r2SCAN gives a self-trapped electron in La2(SeO3)3 in Pnma a polaron stabilization energy of 1.40 eV, a level position below the CBM of 3.63 eV, a lattice distortion energy of 2.23 eV and a barrier height for site-to-site hopping of 0.91 eV.

r2SCAN predicts that hole self-trapping in monoclinic Li3BN2 has a polaron stabilization energy of 0.26 eV, a level position above the VBM of 1.03 eV and a lattice distortion energy of 0.77 eV.

r2SCAN gives hole self-trapping in orthorhombic Li2MgBr4 in Cmmm a polaron stabilization energy of 0.73 eV, a level position above the VBM of 2.17 eV and a lattice distortion energy of 1.44 eV.

r2SCAN predicts that a self-trapped electron in Ba2In2O5 in Ima2 (remark: no self-trapped carrier was found) has a polaron stabilization energy of 0.00 eV.

r2SCAN predicts that hole self-trapping in monoclinic AgC3O5N5 in P21/c has a polaron stabilization energy of 0.43 eV, a level position above the VBM of 1.01 eV, a lattice distortion energy of 0.58 eV and a barrier height for site-to-site hopping of 0.17 eV.

r2SCAN predicts that a self-localized electron in ilmenite-type MgTiO3 has a polaron stabilization energy of 0.71 eV, a level position below the CBM of 1.69 eV, a lattice distortion energy of 0.98 eV and a barrier height for site-to-site hopping of 0.08 eV.

r2SCAN predicts that hole self-trapping in monoclinic Cd2P6O17 in P21/c (remark: By its imaginary polar vibration the perfect crystal would distort at 0 K, and these numbers are for the undistorted form) has a polaron stabilization energy of 1.11 eV, a level position above the VBM of 2.78 eV, a lattice distortion energy of 1.67 eV and a barrier height for site-to-site hopping of 0.47 eV.

r2SCAN gives a self-localized electron in triclinic Y4Zr3O12 in P-1 a polaron stabilization energy of 0.49 eV, a level position below the CBM of 1.52 eV and a lattice distortion energy of 1.03 eV.

r2SCAN gives a self-trapped hole in ScTiSbO6 in P-31c a polaron stabilization energy of 0.67 eV, a level position above the VBM of 1.84 eV, a lattice distortion energy of 1.17 eV and a barrier height for site-to-site hopping of 0.10 eV.

r2SCAN predicts that a self-localized electron in tetragonal BaAu2O4 in I41/a has a polaron stabilization energy of 0.21 eV, a level position below the CBM of 0.75 eV, a lattice distortion energy of 0.54 eV and a barrier height for site-to-site hopping of 0.07 eV.